Simulation summary

Q: What does DFT (LDA) give for a sheet of MoSeTe [P-3m1] (1 layer)?
A: The mean electron mass is 0.59 electron masses.